With LAK with a full core hole on r2SCAN geometries, we obtain for an O atom (neighbours Ga at 1.80 Å (which has 4 O), In at 2.13 Å (6 O), In at 2.14 Å (6 O)) in amorphous In-Ga-Zn oxide (In:Ga:Zn = 4:1:1) (defect-free, quenched sample 4, 1 eV broadening, energy scale calibrated to ZnO's measured peak) (remark: not checked against measurements; a learned potential made the glass) a peak cross-section of the O K-edge absorption (1st of 2 peaks) of 1.17 Mb and a peak cross-section of the O K-edge absorption (2nd of 2 peaks) of 0.91 Mb. Calculations on wurtzite AlN with 33.3% Gd on the cation sublattice ((0001) film, 0% biaxial strain, one Al32Gd16N48 SQS) with r2SCAN+rVV10 yield a volume per cation site of 25.44 Å³, a c/a ratio of 1.563, a mean internal parameter u of 0.3894 and a mean in-plane stress (positive if tensile) of 0.0 GPa.